DFT results

GGA-PBEsol run on Cs2ThCl4Br2 in C2/m (remark: doubtful) finished: directionally averaged hole effective mass (harmonic mean) = 2.445 m_e
GGA-PBEsol run on CsZn2GaSe4 in I222 finished: directionally averaged hole effective mass (harmonic mean) = 0.896 m_e
r²SCAN run on MgZn5S4Se2 in P3m1 finished: directionally averaged hole effective mass (harmonic mean) = 0.460 m_e
GGA-PBEsol run on ZnTl2SiP4 in I-42m finished: directionally averaged hole effective mass (harmonic mean) = 0.103 m_e, G_VRH = 35.87 GPa, modulus of elasticity (Hill average) = 91.97 GPa, c11 = 102.7 GPa, c12 = 52.84 GPa
r2SCAN+D3(BJ)-ATM run on NaAlP2Se3S3 in P1 (remark: doubtful) finished: directionally averaged hole effective mass (harmonic mean) = 1.179 m_e
r2SCAN+SOC run on Ti2Si5C7 in R3m (remark: doubtful) finished: directionally averaged hole effective mass (harmonic mean) = 0.952 m_e
PBEsol+D3 run on Li2NaAuO in P4/mmm finished: directionally averaged hole effective mass (harmonic mean) = 0.317 m_e
TM run on AlInTeS5 in P1 finished: directionally averaged hole effective mass (harmonic mean) = 1.357 m_e
revTPSS run on BaGe2Te3 in P-3m1 (remark: doubtful) finished: directionally averaged hole effective mass (harmonic mean) = 0.288 m_e
AM05 run on BaSbBiO6 in P312 (remark: doubtful) finished: directionally averaged hole effective mass (harmonic mean) = 4.111 m_e
r2SCAN+SOC run on Cs3RbAu2Sb2 in Pm finished: directionally averaged hole effective mass (harmonic mean) = 1.198 m_e
r²SCAN run on MgMoO4 in C2/c finished: directionally averaged hole effective mass (harmonic mean) = 2.793 m_e
DFT-LDA run on Cs3AuI2 in I4/mmm finished: directionally averaged hole effective mass (harmonic mean) = 0.897 m_e, G_VRH = 5.21 GPa, modulus of elasticity (Hill average) = 13.78 GPa, c11 = 20.06 GPa, c12 = 16.52 GPa
GGA-PBEsol run on RbTlO in R3m finished: directionally averaged hole effective mass (harmonic mean) = 1.830 m_e, G_VRH = 13.84 GPa, modulus of elasticity (Hill average) = 35.66 GPa, c11 = 50.10 GPa, c12 = 21.96 GPa
r²SCAN run on Co3IrSb4Te4 in R3 (remark: doubtful) finished: directionally averaged hole effective mass (harmonic mean) = 0.306 m_e
mTASK run on Sr3VAsO8 in R3m (remark: doubtful) finished: directionally averaged hole effective mass (harmonic mean) = 2.506 m_e
DFT-LDA run on Ag2CdTiS2Se2 in Fmm2 finished: directionally averaged hole effective mass (harmonic mean) = 0.751 m_e
r²SCAN run on Mg2Zn3CdSe4Te2 in P1 (remark: doubtful) finished: directionally averaged hole effective mass (harmonic mean) = 0.339 m_e
mTASK run on Ga2AlP2As in Imm2 finished: directionally averaged hole effective mass (harmonic mean) = 0.267 m_e
r²SCAN run on CsScSe2 in C2/c finished: directionally averaged hole effective mass (harmonic mean) = 1.463 m_e
GGA-PBEsol run on Sr2AsCl in R-3m finished: directionally averaged hole effective mass (harmonic mean) = 0.554 m_e, G_VRH = 18.90 GPa, modulus of elasticity (Hill average) = 47.15 GPa, c11 = 64.77 GPa, c12 = 20.87 GPa
r2SCAN+rVV10 run on PbB2SnO6 in R-3 finished: directionally averaged hole effective mass (harmonic mean) = 1.875 m_e
r²SCAN run on Zn2AlBiO6 in R3 finished: directionally averaged hole effective mass (harmonic mean) = 2.151 m_e
mTASK run on Rb4H3I in Pm-3m finished: directionally averaged hole effective mass (harmonic mean) = 3.669 m_e
SOGGA run on RaSrSe2 in R-3m finished: directionally averaged hole effective mass (harmonic mean) = 0.412 m_e, G_VRH = 23.66 GPa, modulus of elasticity (Hill average) = 59.61 GPa, c11 = 69.37 GPa, c12 = 22.13 GPa
r2SCAN+rVV10 run on Mg2MnHgTe4 in P3m1 (remark: not the ground state) finished: directionally averaged hole effective mass (harmonic mean) = 0.314 m_e, maximum local spin moment = 4.575 μ_B
PBEsol+D3(BJ)+SOC run on CaBeSi in F-43m finished: directionally averaged hole effective mass (harmonic mean) = 0.479 m_e
GGA-PBEsol run on BaSr5S2Se4 in Cm finished: directionally averaged hole effective mass (harmonic mean) = 0.478 m_e, G_VRH = 29.20 GPa, modulus of elasticity (Hill average) = 72.45 GPa, highest zone-center phonon frequency of the computed cell = 230.8 cm^-1, ΔH_mix relative to Ba3SSe2 (P-3m1) and Sr3SSe2 (P-3m1) = 7.609 meV/atom, Poisson's ratio (Voigt–Reuss–Hill average) = 0.241
r²SCAN run on NbSbP2O10 in P4mm finished: directionally averaged hole effective mass (harmonic mean) = 2.461 m_e, highest zone-center phonon frequency of the computed cell = 1175 cm^-1
GGA-PBEsol run on Mg2Zn2SnGeO8 in C2/m finished: directionally averaged hole effective mass (harmonic mean) = 1.672 m_e, G_VRH = 75.09 GPa, modulus of elasticity (Hill average) = 193.8 GPa, highest zone-center phonon frequency of the computed cell = 659.2 cm^-1, ΔH_mix relative to MgZnSnO4 (Imma) and MgZnGeO4 (Imma) = 9.205 meV/atom, Poisson's ratio (Voigt–Reuss–Hill average) = 0.290
MGGAC run on BaSr3S4 in P4/mmm finished: directionally averaged hole effective mass (harmonic mean) = 0.644 m_e
LMBJ run on ordered Rb0.5K0.5H in R3m finished: directionally averaged hole effective mass (harmonic mean) = 2.250 m_e